DFT results

formula; symmetry; case; theory; remark; result
bare AlN(101̄0) surface; -; reaction Hf(NMe2)4 → Hf(NMe2)3* + NMe2* (dissociative adsorption), surface cell area 0.93 nm²; RPBE//r²SCAN+rVV10; not checked against measurements; "reaction energy relative to the separated reactants -1.80 eV; E_rxn at the most stable site found (product vs. separated reactants) -2.14 eV"
gallium(III) nitride; No. 186; extrinsic (extra-plane) stacking fault on (0001), with a periodicity of 54 Å; HSE06 on r²SCAN geometries; may be wrong, to judge by measurements; "calculated band gap reduction 0.130 eV; ΔE_VBM (E_VBM minus that of the perfect crystal) 0.067 eV; conduction band offset relative to the perfect crystal (positive upward) -0.062 eV"
decomposition of surface-bound CH₂C(O)CHC(CH₂)O to surface-bound CH₂C(O)CHC(CH)O and hydrogen adatom on Rh(211); -; -; harmonic transition-state theory on optB88-vdW//rev-vdW-DF2; the same calculation in rev-vdW-DF2 missed its lab check on barriers; "log₁₀ of the forward rate constant kf (s⁻¹) at 200 °C 6.9; log₁₀ of the forward rate constant kf (s⁻¹) at 300 °C 8.0; log₁₀ of the forward rate constant kf (s⁻¹) at 400 °C 8.8; log10 of the reverse rate coefficient in s⁻¹ per surface site at 300 °C, for unit coverages of the reacting species 7.1"
amorphous InGaZnO4 of low density (5.24 g/cm³); -; "O atom (bonded to 1 In, 1 Ga and 1 Zn; 3.28 Å from the defect) at an O vacancy holding one H (charge -1; as H on metal; the missing O was bonded to 1 In, 1 Ga and 1 Zn; nearest metals Zn at 1.5 Å, Ga at 1.9 Å, In at 2.2 Å, Zn at 2.7 Å and In at 3.1 Å)"; HSE06 on r²SCAN geometries; "such values missed their lab check; a learned potential made the glass; metals trap two of the electrons, and in HSE06 such forms are almost never as stable as charge +1"; ¹⁷O quadrupole coupling constant (C_Q) 5.07 MHz
the gas-phase dissociative electron attachment e⁻ + TiCl3(StBu) → TiCl3 + StBu⁻; -; -; r²SCAN-D4//ωB97X-D3(BJ); not checked against measurements; 0 K thermochemical limit for the reaction 1.03 eV
scandium digermanide; No. 63; crystal structure from r2SCAN, cell edges c, a, b in order of increasing length; r²SCAN + Boltzmann transport with a constant relaxation time; "this method missed its lab check on Hall coefficients for a constant mean free path; a component's sign depends on the scattering that is assumed; so anisotropic that a polycrystal's value can lie far from the mean"; "ordinary RH (B ∥ a, B → 0, 295 K) 0.180 ×10⁻¹⁰ m³/C; weak-field ordinary Hall coefficient at 295 K with the magnetic field along the b axis -0.389 ×10⁻¹⁰ m³/C; low-field ordinary Hall coefficient RH at 295 K for B ∥ c 1.40 ×10⁻¹⁰ m³/C; direction-averaged initial slope dρ_H/dB of the ordinary Hall resistivity at 295 K (negative if electron-like) 0.398 ×10⁻¹⁰ m³/C"
(011) head-to-tail 90° domain wall in ferroelectric orthorhombic Hf₀.₇₅Zr₀.₂₅O₂ (Pca21); -; a twin that exchanges b and c, by the operation (a,c,b), cations ordered with one Zr in each 12-atom cell; HSE06 on r²SCAN+rVV10 geometries; not checked against measurements; "calculated bandgap (of a single domain, on the supercell's k-mesh) 5.82 eV; calculated bandgap (with the walls, on the supercell's k-mesh) 5.75 eV; valence band maximum relative to that of a single domain 0.06 eV; CBM shift with respect to the single domain 0.00 eV; size of the potential step across the wall 0.14 eV"
dissociation of adsorbed CH₃CH₂CH₂CH₂ into adsorbed CH₃CH₂CH₂CH and H on the Ni/Si-terminated NiSi(111) surface; -; -; harmonic transition-state theory on optB88-vdW//rev-vdW-DF2; "the same calculation in rev-vdW-DF2 missed its lab check on barriers; the barrier may be too low, as DFT didn't follow the whole path"; "log₁₀ of the forward rate constant kf (s⁻¹) at 200 °C -1.4; log₁₀ of the forward rate constant kf (s⁻¹) at 300 °C 1.1; log₁₀ of the forward rate constant kf (s⁻¹) at 400 °C 2.9; log10 of the reverse rate coefficient in s⁻¹ per surface site at 300 °C, for unit coverages of the reacting species 1.9"
t-HfO₂ (101) slab in vacuum (P42/nmc, 5 cation layers); -; indices for (a, b, c) = (3.6, 3.6, 5.2) Å, 4 H₂O(ads) per 45 Å² on each side; r²SCAN+rVV10; "not checked against measurements; it may have no barrier to the lower form; some molecules are loosely bound and turn easily; sensitive to the arrangement of H; only metastable"; "magnitude of the vacuum-level offset between the two faces 0.24 eV; change in ionization potential relative to the bare film (from the bulk VBM, averaged over both surfaces) -1.31 eV"
carbon-doped oxide (SiCOH) with one CH3 for every three Si (amorphous Si₃₀C₁₀O₅₅H₃₀ model); -; one Cl2 molecule, site of lowest insertion energy in one supercell, nearest atom of the unperturbed glass 2.81 Å from its center, tightest contact Cl–H 2.78 Å; PBE0-D3(BJ) on r²SCAN+rVV10 geometries; "not checked against measurements; the glass is a bond-switching model"; insertion energy (from the gas phase, negative when bound) -0.57 eV
Sc-substituted wurtzite GaN (12.5% cation-site substitution); -; zero external stress, random alloy modelled by one Ga₄₂Sc₆N₄₈ SQS; r²SCAN+rVV10; this method missed its lab check; "εxx^∞ (x ⊥ c) 5.54; high-frequency relative permittivity ε∞ along c 5.70"
Si-O scission by HF(aq) + H₃O⁺(aq) in Si(OH)₃-OGa(OH)₂(H₂O) (Ga silicate cluster); -; with 3 extra water molecules treated explicitly, 1 mol L⁻¹ preassembled etchant, via an associative pathway; B3LYP-D4/C-PCM; "this method missed its lab check; the metal has fewer neighbors than in many solids, so may react far more easily than its film; the metal may hold too few waters; forms with a further bridge, which can be much lower, were left out"; Gibbs free energy at 25 °C of the upper point relative to the lower point (points taken from the ωB97M-V barrier) 62.5 kJ mol⁻¹
(111)-oriented Al₃Sc–C–Al₃Sc sandwich with AuCu3-type leads and 3.5 interlayer atoms per nm²; -; lower layer first, close-packed directions parallel, aligned electrodes; DFT (r2SCAN); "an idealized interface; a lower structure may exist"; net charge per unit area of the C from Bader analysis -11.2 e/nm²
ferroelectric LiNbO3; R3c; Y on Nb's site; r²SCAN with HSE06 band edges + a polaron self-interaction correction; "less sure for a partly filled d or f shell; the host's gap is unsure; the carriers probably lie mostly on the host's atoms"; "(2+/-) CTL above the VBM 1.31 eV; (2+/-) CTL below the CBM 3.72 eV; (-/2-) CTL above the VBM 1.31 eV; (-/2-) CTL below the CBM 3.72 eV"
H-terminated Si(100)-(2×1), one H per surface dimer atom; -; GeCl4 adsorbed, 1.18 nm² surface unit cell; ωB97M-V//r²SCAN+rVV10; not checked against measurements; adsorption energy for molecular (undissociated) adsorption, negative if favorable -0.44 eV
Ba- and Mo-codoped o-HfO₂ (Pca2₁), Ba at 6.25% and Mo at 6.25% of the cation sublattice; -; unstressed, one Hf₂₈Ba₂Mo₂O₆₄ special quasi-random structure, single-domain, long axis labelled 1, positive 3 along the polarization relative to the fluorite parent phase; DFT (PBEsol); not checked against measurements; "e33 -2.06 C/m2; e31 -3.14 C/m2; e32 -1.76 C/m2; e15 -0.31 C/m2; e24 0.69 C/m2"
gas-phase dissociation Ta(NtBu)(NH2)3⁺ → Ta(NH2)3 + NtBu⁺ (rearranged); -; -; ωB97M-V//ωB97X-D3(BJ); not checked against measurements; ΔE_diss(0 K) 4.37 eV
a regular Si-O bond near the interface of orthorhombic Hf0.5Zr0.5O2(100) on amorphous SiO2; -; 0.6 Å into the amorphous SiO2 from interface 1, total charge 0, reaction: among the atoms of Si-O + H2O, a step that breaks Hf-O, Hf-O and O-H and forms Hf-O and O-H; r²SCAN+rVV10 + transition-state theory with a kT/h prefactor; "one path at one site in one model; a more direct path may be much lower; not checked against measurements"; "common logarithm of the forward rate coefficient in s⁻¹, with zero-point correction, at 125 °C -9.0; common logarithm of the forward rate coefficient in s⁻¹, with zero-point correction, at 400 °C 0.2; log10 kr (s⁻¹, ZPE-corrected, T = 125 °C) 9.6; log10 kr (s⁻¹, ZPE-corrected, T = 400 °C) 11.2"
amorphous Si3N4 with 4.3 NH2 and 4.3 NH per nm²; -; "reaction N-H* + Hf(NEtMe)4 → N-Hf(NEtMe)3* + HNEtMe (Hf(NEtMe)4 = tetrakis(ethylmethylamido)hafnium) at a full inhibitor layer of butanal (bound by butanal → C4H8O*; 0.9 per nm²), 1.16 nm² cell"; r²SCAN+rVV10; "not checked against measurements; its edge-sharing tetrahedra may be unusually reactive; one patch of a glass that a learned potential made; the slab has a lower form"; "ΔETS (vs. separated reactants) -0.68 eV; change in transition-state energy due to the inhibitor (inhibited − uninhibited, most favorable site on each) 0.09 eV; reaction energy to the adsorbed products, relative to the separated reactants -1.30 eV; energy of the separated products relative to the separated reactants -0.80 eV"
dissociative electron ionisation of isolated HfCl₃(OSiH₃) (products: HfCl₃, rearranged SiH₃O⁺, 2 e⁻); -; -; ωB97M-V//ωB97X-D3(BJ); not checked against measurements; 0 K thermochemical limit for the reaction 12.21 eV
clean molybdenum (110) surface; -; ordered monolayer of the alcohol C12H26O (R-OH → RO* + ½ H2, R = dodecyl), 4.77 molecules/nm², 1 per cell; rev-vdW-DF2; "this kind of calculation missed its lab check; such changes were mostly too negative"; work function change upon coating -2.14 eV
F on O's site in amorphous In-Ga-Zn oxide (In:Ga:Zn = 3:1:2); -; at an O site originally bonded to In at 2.09 Å, In at 2.10 Å, In at 2.15 Å; hybrid DFT (HSE06); "a learned potential made the glass; not checked against measurements; one site in one model; in a larger cell the conduction band may take its electrons; includes a lasting rearrangement of the glass"; (+/-) CTL below the CBM -0.64 eV
bare TiN(100) surface; -; "C atom (bonded to 3 H and C; one of 4 alike) of intact adsorbed SiH3(NiPr2), adsorption density 0.86 nm⁻²"; PBEsol ΔSCF on r²SCAN+rVV10 geometries; "its lab check passed, but had no case like this; the hole is probably overscreened in this small cell; a charge-transfer final state, so the main line may lie higher"; C 1s core-electron binding energy (CEBE) from EF on a scale anchored to one measured line 286.10 eV
gallium(III) arsenide; No. 216; Si substituting for As at the (110) antiphase boundary, slid along the fault plane from the ideal geometry, net charge -1, vs. the equivalent bulk site; r²SCAN (VASP); not checked against measurements; "E_seg (1.1 Å from the fault midplane, coordinated by 1 As + 3 Ga) -0.417 eV; site energy at 3.0 Å from the fault center with 4 Ga neighbors 0.045 eV; site energy at 5.0 Å from the fault center with 4 Ga neighbors -0.012 eV; site energy at 7.0 Å from the fault center with 4 Ga neighbors 0.017 eV"
gaseous RuHF2; -; -; PBE0-D3(BJ); -; "Ru-H internuclear separation (center-ligand) 1.562 Å; Ru-F internuclear separation (center-ligand) 1.850 Å; intrinsic atomic orbital charge on the central Ru 1.14 e; Bader partial charge on the Ru centre 1.33 e"
diamond-cubic Ge; Fd-3m; interstitial C, in the lowest form on its migration path; DFT (PBEsol); the same calculation in r2SCAN missed its lab check; Ω_rel at q = 0 13.9 Å3
sub-stoichiometric tetragonal ZrO₂ (P42/nmc) with 1.56% uncompensated vacancies on O sites; -; Zr₃₂O₆₃ supercell, cell shape and volume relaxed to zero stress; hybrid DFT (HSE06); not checked against measurements; average high-frequency dielectric constant ε∞ 4.91
Gd-doped layered hexagonal GaN (16.7% of cation sites, layers held flat); -; film constrained in plane to the (0001) net of the wurtzite phase, equibiaxial strain -1%, alloy modeled by one Ga₄₀Gd₈N₄₈ SQS; DFT-LDA; not checked against measurements; energy difference from the wurtzite film, E − E_film(wurtzite) 499.4 meV per formula unit
first intermediate in the aqueous cleavage of the Si-Si bond of SiH-Si across the dimer of a nine-atom cage cut from Si(100) and capped with H (a cluster model of silicon) by HF2⁻; -; "3 further explicit waters, etchant at 1 mol/L, associative path; at this point: adduct"; B3LYP-D4/C-PCM; -; "Si-Si bond distance (bond to the leaving group) 2.375 Å; internuclear separation R(Si–F) of the new bond 1.915 Å; ∠(new bond, bond to LG) 85 °"
amorphous In-Ga-Zn-O (In:Ga:Zn = 4:2:3); -; "O atom (bonded to 2 In and 1 Ga; 3.39 Å from the defect) at an O vacancy (charge 0; the missing O was bonded to 1 In and 2 Ga; nearest metals Ga at 1.5 Å, In at 1.7 Å, Ga at 2.9 Å, In at 3.0 Å and Zn at 3.2 Å)"; LAK on r²SCAN geometries; "such values missed their lab check; a learned potential made the glass"; ¹⁷O quadrupole coupling constant (C_Q) 4.13 MHz
single Sb adatom on α-cristobalite SiO2(101) with 4.9 single silanols per nm²; -; unreacted on the surface; HSE06+D3(BJ)//r²SCAN+rVV10; the same calculation in r2SCAN+rVV10 missed its lab check; Eb = E_slab + E_atom − E_slab+atom 0.30 eV
dissociation of adsorbed SiH₃I into adsorbed SiH₂I and H on the Co/Si-terminated CoSi(100) surface; -; -; harmonic transition-state theory on r²SCAN+rVV10//rev-vdW-DF2; "the same calculation in rev-vdW-DF2 missed its lab check on barriers; it probably has a faster way to split; the slab's lower magnetic state isn't used"; "log₁₀ of the forward rate constant kf (s⁻¹) at 200 °C 10.4; log₁₀ of the forward rate constant kf (s⁻¹) at 300 °C 10.9; log₁₀ of the forward rate constant kf (s⁻¹) at 400 °C 11.3; log10 of the reverse rate coefficient in s⁻¹ per surface site at 300 °C, for unit coverages of the reacting species 7.6; log10 γ at 300 °C, γ = reaction probability per gas-surface collision 0.0"